First-principles data

- amorphous InGaZnO4, O atom (neighbours Ga at 1.90 Å (which has 4 O), In at 2.13 Å (5 O), In at 2.14 Å (5 O); 2.67 Å from the defect) at an O vacancy (charge 0; the missing O was bonded to 1 In, 1 Ga and 1 Zn; nearest metals In at 1.8 Å, Zn at 1.9 Å, Ga at 2.3 Å, In at 2.9 Å and In at 3.5 Å): LAK with a full core hole on r2SCAN geometries (remark: such values missed their lab check; a learned potential made the glass) oxygen K-edge absorption threshold shift ΔE relative to the same atom in the absence of the defect 0.17 eV, O K-edge XAS centroid shift vs. the same atom in the defect-free structure -0.06 eV